When the reaction H2O2* → 2 OH* on Rh(111) precovered with 6.0 Cl per nm² (1.01 nm² cell) is calculated with rev-vdW-DF2 (remark: the saddle has no imaginary mode on a rigid slab; the saddle is mainly another motion than the bond's breaking), the oxygen–oxygen distance in the transition structure (bond being broken) is 1.48 Å, the total net Bader charge of the adsorbed species in the TS geometry is 0.04 e and the ZPE correction to the forward barrier is 0.02 eV.